Computed values

formula; space group; system; functional; result
monoclinic Mg2Cu3Au4; C2/m; -; r2SCAN; "colour CIELAB (L*) 86; colour CIELAB (a*) 7; colour CIELAB (b*) 13; colour CIELAB (C*) 15"
monoclinic Sc4CoPd; C2/c; -; r2SCAN; calculated band gap 0.00 eV
VWIrPt; Pmmm; -; r2SCAN; "plasma frequency 6.08 eV; rms Fermi velocity 6.44 ×10⁵ m/s; resistivity times mean free path 9.04 ×10⁻¹⁶ Ω m²; lowest plasma frequency 5.96 eV; highest plasma frequency 6.18 eV; resistivity times mean free path along best axis 8.48 ×10⁻¹⁶ Ω m²"
tetragonal BaIn6; P4/nbm; -; r2SCAN; "states at the Fermi level per eV per atom of its element (Ba 5d) 0.39; states at the Fermi level per eV per atom of its element (In 5s) 0.047; states at the Fermi level per eV per atom of its element (In 5p) 0.19"
trigonal Cs2CaMnBr6; P-3m1; -; r²SCAN+U+rVV10; "energy above hull 16 meV/atom; density 4.09 g/cm³"
hexagonal Cs3SbF8; P63mc; -; r2SCAN; hole mass (along c) 4.9 m_e
trigonal Mg6IrAg2; P-3m1; -; r2SCAN; "width of hyperbolic range 0.00 eV; mean interband ε2 from 800 to 2500 nm 38"
orthorhombic Ti2Pd3Al; Cmmm; -; r2SCAN; volume 15.1 Å³ per atom
hexagonal Mo4InAlC2; P-6m2; -; r2SCAN; "nearest neighbours (Mo–C) 2.11 Å; nearest neighbours (Mo–Al) 2.77 Å; nearest neighbours (Mo–In) 2.97 Å"
hexagonal MgRh6Ge4; P-6m2; -; r2SCAN; "shear modulus 66.5 GPa; Young's modulus 179 GPa; Poisson ratio 0.34; density 9.35 g/cm³; hydrostatic bulk modulus 190 GPa; universal anisotropy index 0.28"
monoclinic Cs2Rb2P2O7; C2/m; -; r2SCAN; "hole mass (along b) 4.7 m_e; hole mass (at 4° from a) 5.5 m_e"
tetragonal ScHfZrRh; P4mm; -; r2SCAN; "unscreened plasma energy of free electrons 3.86 eV; least unscreened plasma energy over polarisations 3.22 eV; lowest plasmon 9.00 eV; plasmonic quality −ε1/ε2 at 633 nm 0.12; sunlight absorbed by an opaque piece 41 %; daylight through a 10 nm film 26 %"
rhombohedral Ba2Pd6GaAl; R-3m; -; r2SCAN; "interband ε2 (0.5 eV) 56; interband ε2 (0.75 eV) 62; interband ε2 (1 eV) 34; interband ε2 (1.25 eV) 33; interband ε2 (1.5 eV) 30; interband ε2 (2 eV) 14"
monoclinic CaIrZnGa; C2/m; -; r2SCAN; "mean Bader charge (Ca) 1.39 e; mean Bader charge (Ir) -1.43 e; mean Bader charge (Zn) -0.01 e; mean Bader charge (Ga) 0.05 e"
TlBa2CuHgO5; I4mm; -; r²SCAN+U; volume 17.6 Å³ per atom
triclinic CaCu(CO3)2; P-1; -; r2SCAN; mean electron mass 19.00 electron masses
monoclinic Ca5Au4; P21/c; -; r2SCAN; energy of formation -0.80 eV per atom
rhombohedral Zr2AlN; R-3m; -; r2SCAN; "shear modulus 86.1 GPa; Young's modulus 216 GPa; Poisson ratio 0.25; density 5.65 g/cm³; hydrostatic bulk modulus 145 GPa; universal anisotropy index 0.93"
MgRuIrSb; F-43m; 99Ru Mössbauer spectrum; r2SCAN; "isomer shift against Ru metal (Ru) -0.79 mm/s; quadrupole coupling (Ru) 0.00 mm/s"
Heusler Pd2TiAl; Fm-3m; -; r2SCAN; states at the Fermi level 0.82 per eV per atom
cubic Ta6Co16Ge7; Fm-3m; -; r2SCAN; states at the Fermi level 0.54 per eV per atom
orthorhombic Cs2CoCl4; Pnma; -; r²SCAN+U+rVV10; "mean Bader basin volume (Cs) 37.9 Å³; mean Bader basin volume (Co) 12.7 Å³; mean Bader basin volume (Cl) 34.1 Å³"
triclinic C18H6F18N2; P-1; -; r²SCAN+rVV10 shifted to the HSE06 gap; "refractive index at long wavelengths 1.63; electronic permittivity 2.67; refractive index at 589 nm 1.67; birefringence at long wavelengths 0.297; birefringence at 589 nm 0.356; Abbe number 20"
tetragonal ScRhCuSi2; I-4m2; -; r2SCAN; "states at the Fermi level per eV per atom of its element (Sc 3d) 0.91; states at the Fermi level per eV per atom of its element (Rh 4d) 0.82; states at the Fermi level per eV per atom of its element (Cu 3d) 0.24; states at the Fermi level per eV per atom of its element (Si 3p) 0.36"